Simulation summary

1. gas-phase EI fragmentation SiClBr2I + e⁻ → [SiClBrI]⁺ + Br + 2e⁻: B2GP-PLYP-D3(BJ)//ωB97X-D3(BJ) (remark: not checked against measurements) Eth (thermochemical, 0 K) 11.18 eV
2. gas-phase dissociative ionization e⁻ + RuCpMe(CO)2 → RuMe(CO)2⁺ + Cp + 2 e⁻: PBE0-D3(BJ)//ωB97X-D3(BJ) (remark: not checked against measurements) Eth (thermochemical, 0 K) 11.30 eV
3. gas-phase negative ion formation via e⁻ + C2F3I → CF2CI⁻ + F, parent molecule: trifluoroiodoethylene: r2SCAN-D4//ωB97X-D3(BJ) (remark: not checked against measurements) Eth (thermochemical, 0 K) 2.35 eV
4. gas-phase dissociative electron attachment e⁻ + nBuSH → nPr⁻ + CH2SH, parent molecule: 1-butanethiol: PBE0-D3(BJ)//ωB97X-D3(BJ) (remark: not checked against measurements) Eth (thermochemical, 0 K) 3.55 eV
5. gas-phase ion-pair formation e⁻ + MeOCH2CH2OMe → CH3OCH2CH2O⁺ (as loosely held pieces) + CH3⁻ + e⁻, parent molecule: 1,2-dimethoxyethane: ωB97M-V//ωB97X-D3(BJ) (remark: not checked against measurements) Eth (thermochemical, 0 K) 9.10 eV
6. the gas-phase ion-pair formation e⁻ + As(OMe)3 → As(OMe)2⁺ + OCH3⁻ + e⁻: PBE0-D3(BJ)//ωB97X-D3(BJ) (remark: not checked against measurements) Eth (thermochemical, 0 K) 8.73 eV
7. gas-phase dissociative electron attachment e⁻ + WOF4(OMe2) → WOF3(OMe2) + F⁻: ωB97M-V//ωB97X-D3(BJ) (remark: not checked against measurements) Eth (thermochemical, 0 K) 1.72 eV
8. gas-phase electron-impact dissociative ionization BeCl + e⁻ → Be⁺ + Cl + 2e⁻: CCSD(T)//ωB97X-D3(BJ) (remark: not checked against measurements) Eth (thermochemical, 0 K) 13.14 eV
9. CH2OH⁺ + CF3 + 2e⁻ fragmentation channel of gas-phase CF3CH2OH under electron impact, parent molecule: 2,2,2-trifluoroethanol: PBE0-D3(BJ)//ωB97X-D3(BJ) Eth (thermochemical, 0 K) 11.53 eV
10. gas-phase EI fragmentation GeI4 + e⁻ → [GeI3]⁺ + I + 2e⁻: CCSD(T)//ωB97X-D3(BJ) (remark: not checked against measurements) Eth (thermochemical, 0 K) 9.80 eV
11. the gas-phase dissociative electron attachment e⁻ + iPr-amd → CH3CHNC(CH3)NCH(CH3)2 + CH3⁻, parent molecule: the neutral radical of the N,N'-diisopropylacetamidinato ligand: r2SCAN-D4//ωB97X-D3(BJ) (remark: not checked against measurements) Eth (thermochemical, 0 K) 1.20 eV
12. gas-phase dissociative ionization e⁻ + SiEt(OMe) → SiEt + OCH3⁺ (rearranged) + 2 e⁻: B2GP-PLYP-D3(BJ)//ωB97X-D3(BJ) (remark: not checked against measurements) Eth (thermochemical, 0 K) 11.85 eV
13. the gas-phase dissociative electron attachment e⁻ + SiMe3(NHMe) → SiMe2(NHMe) + CH3⁻: ωB97M-V//ωB97X-D3(BJ) (remark: not checked against measurements) Eth (thermochemical, 0 K) 3.91 eV
14. the gas-phase dissociative ionization e⁻ + tBu-amd → (CH3)3CNCNC(CH3)3⁺ + CH3 + 2 e⁻, parent molecule: the neutral radical of the N,N'-di-tert-butylacetamidinato ligand: r2SCAN-D4//ωB97X-D3(BJ) (remark: not checked against measurements) Eth (thermochemical, 0 K) 8.47 eV
15. electron-induced dipolar dissociation of gaseous Si(SiH3)Cl into Cl⁻ and Si(SiH3)⁺: CCSD(T)//ωB97X-D3(BJ) (remark: not checked against measurements) Eth (thermochemical, 0 K) 8.39 eV
16. gas-phase dissociative electron attachment e⁻ + Sn(nBu)Cl3 → Sn(nBu)Cl2⁻ + Cl: r2SCAN-D4//ωB97X-D3(BJ) (remark: not checked against measurements) Eth (thermochemical, 0 K) 0.73 eV